Crystal & Space group & Functional & Remark & Result \\
\hline
La4Co3 & R-3m & r²SCAN & - & electrons per atom (filled shells, La 5d) 2.4; band centre from the Fermi level (filled shells, La 5d) -1.69 eV; electrons per atom (filled shells, La 4f) 0.2; band centre from the Fermi level (filled shells, La 4f) -1.18 eV; electrons per atom (filled shells, Co 3d) 7.8; band centre from the Fermi level (filled shells, Co 3d) -1.74 eV \\
CaSr2Cs3Br9 & No. 164 & r²SCAN+rVV10 & - & mean Bader charge (Cs) 0.89 e; mean Bader charge (Sr) 1.57 e; mean Bader charge (Ca) 1.55 e; mean Bader charge (Br) -0.82 e \\
Na4AgVCl8 & Cmmm & r²SCAN+U+rVV10 & - & hole mass (along c) 0.87 m_e; hole mass (along b) 41 m_e \\
ReBi3O8 & No. 199 & r²SCAN & - & bulk modulus 42 GPa \\
Ga6HfY & No. 123 & r²SCAN & - & absorption of a small sphere in water (400 to 700 nm) 10 μm²/μm³; absorption of a small sphere in water (700 to 1350 nm) 4.3 μm²/μm³ \\
OsTlCl5 & No. 2 & r²SCAN+rVV10 shifted to the HSE06 gap & - & refractive index at 589 nm (at 41° from a) 2.46; refractive index at 589 nm (at 14° from b) 2.73; refractive index at 589 nm (at 45° from c) 2.89 \\
WNaSbO6 & No. 74 & r²SCAN shifted to the HSE06 gap & - & onset of direct absorption at 1 per μm 4.52 eV; calculated onset above band gap 0.17 eV; onset of direct absorption at 10 per μm 4.70 eV; direct absorption at 589 nm 0.00 per μm; efficiency of an ideal solar cell 0.5 μm thick by direct absorption 0.0 % \\
beta-NaOH·4H2O & - & r²SCAN+rVV10 & - & electron effective mass 0.53 electron masses \\
CuBiSr2O6 & No. 12 & r²SCAN & - & formation energy -1.80 eV per atom \\
V2Se3S & P-6m2 & r²SCAN+rVV10 & metallic, and in good metals electrons carry most of the heat & bulk over shear modulus 1.77; longitudinal sound speed 3.88 km/s; transverse sound speed 2.20 km/s; mean sound speed 2.45 km/s; Debye temperature 269 K; minimum lattice thermal conductivity 0.63 W/(m K) \\
ZnMgLa3 & No. 63 & r²SCAN & - & magnetic moment 0.00 μB per atom \\
WNi6Sb & Pmm2 & r²SCAN & - & states at the Fermi level 0.66 per eV per atom \\